DFT results

Within r²SCAN, the (010) facet of Ti₃GaC in Cmcm, no. 63 is found to have a work function Φ of 4.13 eV.
Cu₂HgSiSeS₃ in Cm, no. 8 was studied in r²SCAN+rVV10, where its mass density equals 5.59 g/cm³, its E_hull (compound itself excluded from the hull) equals 30 meV/atom and its E_coh per atom equals 3.68 eV per atom.
Within the study of doping limits (r²SCAN, against HSE06's band edges), Ag₂MgSiTe₄ in I-4, no. 82 is found to have an E_F − E_V at the p-type doping limit of 0.22 eV and an n-type doping limit below the CBM of 0.95 eV.
Dy4Sb3 in I-43d was studied in r²SCAN, where its mass density equals 8.78 g/cm³, its E_hull (compound itself excluded from the hull) equals 41 meV/atom and its electronic density of states at the Fermi level N(E_F) equals 0.94 per eV per atom.
CaMn₂O₄ in Pbcm, no. 57 was studied in HSE06, where its formation enthalpy equals -2.30 eV per atom.
Within r²SCAN, V₄W₃ in I4/mmm, no. 139 is found to have a computed band-gap energy of 0.00 eV.
Within r²SCAN+U, Mg4VO5 in I4/m is found to have an OH* binding free energy ΔG_OH of -0.84 eV, an overpotential for water oxidation to O₂ of 1.97 V, a ΔG(OH* → O*) of -0.03 eV and an absolute deviation of ΔG_O − ΔG_OH from 1.6 eV of 1.63 eV.
MgSn2O3 in Pnma was studied in a fit to the RPA's screening (on r²SCAN's bands), where its inverse screening radius equals 1.24 Å⁻¹.